the Sc4Rh3Ir(110) surface (space group Im-3m, no. 229) was studied in r²SCAN, where its surface energy equals 1.88 J/m2.